First-principles data

[AM05] LaYCu2Si2 (P-3m1): density of electronic states g(E) within roughly 0.2 eV on either side of the Fermi level = 0.390 states/eV per atom
[HSE06 hybrid DFT] NiFe₅, (010) slab, about 15 Å thick ({110} on the underlying cubic axes), with Mn for the outermost Fe (remark: doubtful: the result may owe much to the strain of another method's geometry): density of electronic states g(E) within roughly 0.2 eV on either side of the Fermi level = 0.344 states/eV per atom, spin polarization near the Fermi level = -44.39 %, maximum local spin moment = 3.970 Bohr magnetons
[optB88-vdW] GaIr₂TiLa (100) (I4̄m2), 8.1 Å film: density of electronic states g(E) within roughly 0.2 eV on either side of the Fermi level = 0.957 states/eV per atom
[DFT (PBEsol)] Ga₂MoTi₂ (P4/mbm): density of electronic states g(E) within roughly 0.2 eV on either side of the Fermi level = 0.657 states/eV per atom
[r2SCAN meta-GGA] Sr4S3 (R-3m): density of electronic states g(E) within roughly 0.2 eV on either side of the Fermi level = 0.230 states/eV per atom
[r2SCAN meta-GGA] PbHgEu (101̄0) (P6₃mc), 8.6 Å film (remark: doubtful: the average over energy may be far from the value at the Fermi level itself, and can even change the other way): density of electronic states g(E) within roughly 0.2 eV on either side of the Fermi level = 1.005 states/eV per atom, spin polarization near the Fermi level = 70.32 %
[DFT (PBEsol)] YbZn2As2 (P-3m1), (11-20) surface, 6.2 Å film: density of electronic states g(E) within roughly 0.2 eV on either side of the Fermi level = 2.152 states/eV per atom
[r2SCAN+rVV10+SOC] Ta₁₀Ge₇ (101̄1) (P3̄1m), 8.4 Å film: density of electronic states g(E) within roughly 0.2 eV on either side of the Fermi level = 0.438 states/eV per atom
[BLYP] Co4GaSe8 (F-43m), (001) surface, 15.0 Å film: density of electronic states g(E) within roughly 0.2 eV on either side of the Fermi level = 0.501 states/eV per atom
[DFT (PBEsol)] Co4Ni (Immm), (010) surface, 5.2 Å film: density of electronic states g(E) within roughly 0.2 eV on either side of the Fermi level = 1.434 states/eV per atom, spin polarization near the Fermi level = -77.37 %, maximum local spin moment = 1.880 Bohr magnetons
[HSE06 hybrid DFT] Y3AsS2 (Immm), (100) surface, 7.9 Å film: density of electronic states g(E) within roughly 0.2 eV on either side of the Fermi level = 0.368 states/eV per atom
[r2SCAN meta-GGA] NiCoRhIr (R3m): density of electronic states g(E) within roughly 0.2 eV on either side of the Fermi level = 1.199 states/eV per atom, mean Fermi speed = 3.178 10⁵ m/s, spin polarization near the Fermi level = -20.99 %, maximum local spin moment = 2.073 Bohr magnetons
[vdW-DF3-opt1] Cu₄Mg₂Ca, (100) slab, about 8 Å thick (on the ordered crystal's own axes), with Au for the outermost Cu (remark: doubtful): density of electronic states g(E) within roughly 0.2 eV on either side of the Fermi level = 0.320 states/eV per atom
[AM05] CuCo₃, (112̄0) slab, about 7 Å thick ({110} on the underlying cubic axes), with Pd for the outermost Cu: density of electronic states g(E) within roughly 0.2 eV on either side of the Fermi level = 1.042 states/eV per atom, spin polarization near the Fermi level = -74.90 %, maximum local spin moment = 1.874 Bohr magnetons
[r2SCAN meta-GGA] Cr2Mn, (0001) film, about 12 Å thick ({111} on the underlying cubic axes), with V for the outermost Cr: density of electronic states g(E) within roughly 0.2 eV on either side of the Fermi level = 0.994 states/eV per atom
[optB88-vdW] Al₂NiIr₂Ru₃ (110) (P4/mmm), 9.6 Å film: density of electronic states g(E) within roughly 0.2 eV on either side of the Fermi level = 0.925 states/eV per atom
[DFT (PBEsol)] Ga₃IrLa (100) (I4mm), 6.4 Å film (remark: doubtful): density of electronic states g(E) within roughly 0.2 eV on either side of the Fermi level = 0.688 states/eV per atom
[r2SCAN meta-GGA] AlMn (100) (Pmma), 8.5 Å film: density of electronic states g(E) within roughly 0.2 eV on either side of the Fermi level = 0.569 states/eV per atom, spin polarization near the Fermi level = -32.29 %, maximum local spin moment = 3.768 Bohr magnetons
[r2SCAN+SOC] Pt4PdZn5 (P4/mmm), (110) surface, 6.0 Å film (remark: doubtful): density of electronic states g(E) within roughly 0.2 eV on either side of the Fermi level = 0.299 states/eV per atom
[rev-vdW-DF2] AlGaPtSc, (110) slab, about 12 Å thick (on the ordered crystal's own axes), with Lu for the outermost Sc: density of electronic states g(E) within roughly 0.2 eV on either side of the Fermi level = 0.484 states/eV per atom
[BLYP] Nb₂C (P3̄m1): density of electronic states g(E) within roughly 0.2 eV on either side of the Fermi level = 0.484 states/eV per atom
[r2SCAN meta-GGA] AuPd₅ (010) (C2/m), 16.6 Å film (remark: doubtful): density of electronic states g(E) within roughly 0.2 eV on either side of the Fermi level = 1.859 states/eV per atom
[DFT (PBEsol)] RhIrFeSc (110) (F4̄3m), 8.7 Å film: density of electronic states g(E) within roughly 0.2 eV on either side of the Fermi level = 0.698 states/eV per atom, spin polarization near the Fermi level = -9.10 %, maximum local spin moment = 3.111 Bohr magnetons
[r2SCAN meta-GGA] CuAu-type IrNb (101), 4.6 Å film (remark: doubtful: the cells may differ in a second way, such as a distortion that only some of them made, so their differences needn't come from the stated change): density of electronic states g(E) within roughly 0.2 eV on either side of the Fermi level = 0.828 states/eV per atom